{"compound": "Cr2F7", "space_group": "P-1", "method": "r²SCAN", "remark": "the magnetic order is undecided", "net magnetic moment [μB/atom]": 0.00}
{"compound": "Li4Ta2S7", "space_group": "C2/m", "method": "r²SCAN", "density [g/cm³]": 4.07, "cohesive energy [eV/atom]": 4.54, "states at Fermi level [per eV per atom]": 0.15}
{"compound": "Sc2PtSi", "space_group": "Fm-3m", "method": "r²SCAN", "volume [Å³/atom]": 18.0}
{"compound": "K2SnTe5", "space_group": "I4/mcm", "method": "HSE", "calculated band gap [eV]": 1.40}